| Crystal | Symmetry | System | Method | Remark | Surface energy [J m⁻²] |
|---|---|---|---|---|---|
| LaSeO3F | P21/m | (010) surface, 7.4 Å film | DFT (PBEsol) | doubtful: the cells may differ in a second way, such as a distortion that only some of them made, so their differences needn't come from the stated change | 0.3 |